Simulation summary

Compound	Symmetry	Theory	Remark	ΔE_f [eV atom⁻¹]
Ta2VFe3	P63/mmc, #194	DFT (r2SCAN)	doubtful	-0.11